Calculated properties

HfGaAl in P4/nmm by LDA → lowest optical phonon at the zone centre (negative if imaginary) 71.19 cm⁻¹
Cr2MnAg2S6 in C2/m by PET-OMat-S (machine-learned potential) → lowest optical phonon at the zone centre (negative if imaginary) 42.71 cm⁻¹
Ti4Rh5Al in P4/mmm by PBEsol → lowest optical phonon at the zone centre (negative if imaginary) 51.69 cm⁻¹
InGeTe3 in R-3 by MACE-MPA-0+D3(BJ) (machine-learned potential) → lowest optical phonon at the zone centre (negative if imaginary) 34.30 cm⁻¹
WRuO5 in Amm2 by PBEsol → lowest optical phonon at the zone centre (negative if imaginary) 65.33 cm⁻¹
MoNbN2 in P6_3/mmc by PET-MAD-S 1.6 (machine-learned potential) → lowest optical phonon at the zone centre (negative if imaginary) 128.5 cm⁻¹
YMg5Ca2 in I4/mmm by PET-OMAD-S (machine-learned potential) → lowest optical phonon at the zone centre (negative if imaginary) 75.02 cm⁻¹
La5NS4 in I4/mmm by PET-OMat-S (machine-learned potential) → lowest optical phonon at the zone centre (negative if imaginary) 41.12 cm⁻¹
AlPdMgBa in R3m by MACE-MPA-0 (machine-learned potential) → lowest optical phonon at the zone centre (negative if imaginary) 63.61 cm⁻¹
ordered Ta0.8Nb0.2W in P4/mmm by PBEsol → lowest optical phonon at the zone centre (negative if imaginary) 42.04 cm⁻¹
MgHgTe2 in P3m1 by PET-MAD-S 1.6 (machine-learned potential) → lowest optical phonon at the zone centre (negative if imaginary) 32.81 cm⁻¹
ordered Cd0.2Hg0.8Se0.2Te0.8 in Imm2 by PBEsol → lowest optical phonon at the zone centre (negative if imaginary) 17.49 cm⁻¹
Zr2HfS3Te3 in P1 by rVV10 → lowest optical phonon at the zone centre (negative if imaginary) 51.89 cm⁻¹
B5PAs3Sb in R3m by PET-OMat-S (machine-learned potential) → lowest optical phonon at the zone centre (negative if imaginary) 82.46 cm⁻¹
Ti6AuAs2 in P-62m by PBEsol → lowest optical phonon at the zone centre (negative if imaginary) 106.7 cm⁻¹
Al2MgBa2As4 in C2/m by MACE-MPA-0 (machine-learned potential) → lowest optical phonon at the zone centre (negative if imaginary) 40.71 cm⁻¹
Pd2Ag5 in C2/c by PET-OMat-S (machine-learned potential) → lowest optical phonon at the zone centre (negative if imaginary) 66.14 cm⁻¹
Al3CuTi2 in P6_3/mmc by PBEsol → lowest optical phonon at the zone centre (negative if imaginary) 104.7 cm⁻¹
Cu2Ba3O5 in Immm by PBEsol → lowest optical phonon at the zone centre (negative if imaginary) 69.35 cm⁻¹
LaIr2GeP in P4/nmm by PET-OMat-S (machine-learned potential) → lowest optical phonon at the zone centre (negative if imaginary) 62.45 cm⁻¹
CuRu3Ta2Ti2 in R3m by MACE-MPA-0 (machine-learned potential) → lowest optical phonon at the zone centre (negative if imaginary) 46.72 cm⁻¹
InNiSc2 in P4/mmm by MACE-MPA-0 (machine-learned potential) → lowest optical phonon at the zone centre (negative if imaginary) 94.87 cm⁻¹
NiPdGe in P-62m by PBEsol → lowest optical phonon at the zone centre (negative if imaginary) 96.44 cm⁻¹
AlZnCuPd in P4mm by MACE-MPA-0 (machine-learned potential) → lowest optical phonon at the zone centre (negative if imaginary) 106.0 cm⁻¹
Al2Ag5 in R-3m by EAM (force field) → lowest optical phonon at the zone centre (negative if imaginary) 33.10 cm⁻¹
Y3Ru2Zn in P4/mmm by PET-OMat-S (machine-learned potential) → lowest optical phonon at the zone centre (negative if imaginary) 62.78 cm⁻¹
AlCu4WTi2 in P2_1/m by PET-OMat-S (machine-learned potential) → lowest optical phonon at the zone centre (negative if imaginary) 75.46 cm⁻¹
ordered CsCuS0.5Se0.5 in Amm2 by PBEsol → lowest optical phonon at the zone centre (negative if imaginary) 26.30 cm⁻¹
AuSr2N in P2_1/m by PBEsol → lowest optical phonon at the zone centre (negative if imaginary) 40.72 cm⁻¹
CuTiSb in I4/mmm by PET-OMAD-S (machine-learned potential) → lowest optical phonon at the zone centre (negative if imaginary) 77.44 cm⁻¹
Hf6AlAs2 in P-62m by SevenNet-l3i5 (machine-learned potential) → lowest optical phonon at the zone centre (negative if imaginary) 55.69 cm⁻¹
Cu2NbZr3 in P4/mmm by PBEsol → lowest optical phonon at the zone centre (negative if imaginary) 79.28 cm⁻¹